MoO(EtCp) adsorbed on Mo(110) / rev-vdW-DF2 / nearest-neighbor distance from adsorbate Mo to surface Mo: 2.42 Å / shortest interfacial C–Mo bond, adsorbate C to surface Mo: 2.26 Å / shortest interfacial H–Mo bond, adsorbate H to surface Mo: 2.13 Å / shortest interfacial O–Mo bond, adsorbate O to surface Mo: 2.10 Å / maximum C–C bond distance in the adsorbate: 1.53 Å / length of the longest Mo-C bond within the adsorbed species: 2.40 Å
aqueous-phase In–O bond scission in the In2O3 cluster model In(OH)2(H2O)-OIn(OH)2(H2O) by CH3COOH, 3 extra explicit H2O, [etchant] = 1 M, incoming ligand coordinates to the metal first / r2SCAN-D4/SMD//B3LYP-D4 (remark: this method missed its lab check; the change with temperature is unreliable; the metal has fewer neighbors than in many solids, so may react far more easily than its film; the metal may hold too few waters; ωB97M-V's barriers on metals are below measured ones; forms with a further bridge, which can be much lower, were left out) / decadic logarithm of the Eyring–Polanyi rate per bond in s⁻¹ at 80 °C with etchant at 1 mol dm⁻³: 6.2